Computed values

| formula | symmetry | system | method | remark | result |
|---|---|---|---|---|---|
| KRbBr2 | Fm-3m | - | LDA | - | lowest optical phonon at the zone centre (negative if imaginary) 94.15 cm⁻¹ |
| InB3Sb2As2 | Cm | - | r2SCAN | doubtful: differences from other cells or methods may come from unequal k-meshes, smearings or other settings | lowest optical phonon at the zone centre (negative if imaginary) 55.53 cm⁻¹ |
| TlLi3 | Fm-3m | under an applied pressure of 3 GPa | AM05 | - | lowest optical phonon at the zone centre (negative if imaginary) 225.2 cm⁻¹ |
| PtTiSi | F-43m | under an applied pressure of 8 GPa | r2SCAN | - | lowest optical phonon at the zone centre (negative if imaginary) 277.3 cm⁻¹; mean lattice thermal conductivity at 300 K 39.53 W/(m K); mean lattice thermal conductivity at 300 K with a single isotope of each element 41.54 W/(m K) |